Compound & Symmetry & System & Method & Remark & Result \\
\hline
Zn$_{4}$YMg$_{2}$ & I4/mmm, no. 139 & - & PET-OMAD-S (machine-learned potential) & - & lowest zone-centre optic mode frequency (negative when imaginary) 64.34 cm⁻¹ \\
CoFeCrSi & F-43m, no. 216 & - & PBEsol & without LO-TO splitting & ω$_{max}$(Γ) 349 cm⁻¹ \\
ordered Ga$_{0.5}$Al$_{1.5}$NP & P3m1, no. 156 & ε$_{biax}$ = +1.5% in the (0001) plane & r2SCAN & - & a-axis length 3.555 angstrom; c lattice constant 11.44 angstrom; D$_{calc}$ 3.191 g/cm³; mean nearest-neighbour (NN) spacing 2.069 angstrom; distance from gallium to the closest atom in its first coordination shell 1.929 angstrom; longest center-to-vertex distance in the Ga coordination polyhedron 2.115 angstrom \\
GaAlP2 & P3m1 & on the lattice of GaAlAs2 & PBEsol & - & mean nearest-neighbour (NN) spacing 2.452 angstrom; mean P-site bond distance (CN = 4) 2.456 angstrom \\